Simulation summary

According to PBEsol+SOC, AuCuO2 [R-3m] has a mean density of states in a window of roughly ±0.2 eV centred on EF of 0.509 states/eV per atom and an average vF of 2.967 10⁵ m/s. According to DFT (PBE), aluminum (Al) (uniaxially strained by -2% along [111]) has a mean density of states in a window of roughly ±0.2 eV centred on EF of 0.392 states/eV per atom, an average vF of 14.85 10⁵ m/s, an elastic strain energy of 1.717 meV per atom and an axial stress under uniaxial loading (tensile positive) of -2.089 GPa. As measured, Pt (Fm-3m) has a shear modulus of 61 GPa (fcc), a Young's modulus of 168 GPa (293 K), a C11 of 346.7 GPa (single crystal, 300 K) and a C12 of 251 GPa (cubic, single crystal, 298 K). According to LAK, platinum (Pt) has a mean density of states in a window of roughly ±0.2 eV centred on EF of 1.871 states/eV per atom, an average vF of 4.002 10⁵ m/s, a G_Hill of 30.65 GPa, a Young's modulus (Voigt–Reuss–Hill average) of 87.68 GPa, an elastic stiffness constant C11 of 248.3 GPa and an elastic stiffness constant C12 of 190.0 GPa. At the DFT (PBEsol) level, molybdenum (Mo) (+2.4% uniaxial deformation along [111], cell otherwise fixed) shows a mean density of states in a window of roughly ±0.2 eV centred on EF of 0.628 states/eV per atom, an average vF of 7.878 10⁵ m/s, an elastic strain energy of 10.88 meV per atom and an axial stress under uniaxial loading (tensile positive) of 9.161 GPa. At the TPSS level, nickel antimonide (NiSb) [P6_3/mmc, No. 194] (B4-type starting model) shows a mean density of states in a window of roughly ±0.2 eV centred on EF of 0.702 states/eV per atom and an energy relative to the P63/mmc phase of 394.1 meV per atom. According to WC, CdIn2Ge2 [I4_1/amd, No. 141] has a mean density of states in a window of roughly ±0.2 eV centred on EF of 0.453 states/eV per atom. According to WC, TaWO4 [Cmmm, No. 65] (ε_biax = -1% in the (001) plane) has a mean density of states in a window of roughly ±0.2 eV centred on EF of 0.459 states/eV per atom. At the DFT (PBE) level, TaSi [Cmmm, No. 65] shows a mean density of states in a window of roughly ±0.2 eV centred on EF of 0.412 states/eV per atom and an average vF of 8.214 10⁵ m/s. At the DFT (PBEsol) level, Co2NiCu2 [Imm2, No. 44] shows a mean density of states in a window of roughly ±0.2 eV centred on EF of 1.075 states/eV per atom, an electron spin polarization in an energy window around EF of -69.08 % and a max. atomic spin moment ms of 1.622 μB. According to rSCAN, AgAl [R-3m, No. 166] (ε_biax = +2.4% in the (0001) plane) has a mean density of states in a window of roughly ±0.2 eV centred on EF of 0.328 states/eV per atom and an average vF of 10.70 10⁵ m/s. At the PW91 level, LiRuGa2 [Fm-3m] shows a mean density of states in a window of roughly ±0.2 eV centred on EF of 0.428 states/eV per atom and an average vF of 7.021 10⁵ m/s. According to revPBE+D3(BJ), Ga4S3Se3 [P2/m, No. 10] (cell parameters taken from Al4S3Se3) (remark: doubtful) has a mean density of states in a window of roughly ±0.2 eV centred on EF of 0.167 states/eV per atom. According to MS2, Ti2VTa2C5 [R-3m, No. 166] has a mean density of states in a window of roughly ±0.2 eV centred on EF of 0.328 states/eV per atom. At the DFT-LDA level, Nb2Cd3As4 [P-43m, No. 215] shows a mean density of states in a window of roughly ±0.2 eV centred on EF of 0.724 states/eV per atom. At the r2SCAN+rVV10 level, rhenium hexachloride (ReCl6) [R-3, No. 148] shows a mean density of states in a window of roughly ±0.2 eV centred on EF of 0.507 states/eV per atom, an electron spin polarization in an energy window around EF of 99.90 % and a max. atomic spin moment ms of 0.926 μB. According to PBE+D3(BJ), HfZrSnTe6 [P3m1] has a mean density of states in a window of roughly ±0.2 eV centred on EF of 0.347 states/eV per atom. According to DFT (PBEsol), ZrPtGe2Si2 [C2, No. 5] has a mean density of states in a window of roughly ±0.2 eV centred on EF of 0.510 states/eV per atom. At the LDA (VWN) level, ZrV2W3 [Cmmm, No. 65] shows a mean density of states in a window of roughly ±0.2 eV centred on EF of 0.902 states/eV per atom. According to SCAN, TiWNbC2 [R3m, No. 160] has a mean density of states in a window of roughly ±0.2 eV centred on EF of 0.349 states/eV per atom. According to SCAN, TaNb2C3 [R32] (+3% uniaxial strain along [0001], other dimensions held) has a mean density of states in a window of roughly ±0.2 eV centred on EF of 0.788 states/eV per atom. At the rVV10 level, C15 MgZn2 shows a mean density of states in a window of roughly ±0.2 eV centred on EF of 0.259 states/eV per atom. At the BLYP level, NaLaIrO4 [I4mm, No. 107] shows a mean density of states in a window of roughly ±0.2 eV centred on EF of 0.524 states/eV per atom. According to GFN1-xTB (tight binding), GeSi4C4Sn [Imm2, No. 44] (ε_biax = -1% in the (001) plane) has a mean density of states in a window of roughly ±0.2 eV centred on EF of 0.184 states/eV per atom, an elastic strain energy of 2.104 meV per atom and an average in-plane normal stress (+ tensile, − compressive) of -2.563 GPa. At the DFT-LDA level, TaNbVN3 [P3m1] (+2% uniaxial strain along [1-100], other dimensions held) shows a mean density of states in a window of roughly ±0.2 eV centred on EF of 0.134 states/eV per atom, an elastic strain energy of 7.444 meV per atom and an axial stress under uniaxial loading (tensile positive) of 12.25 GPa.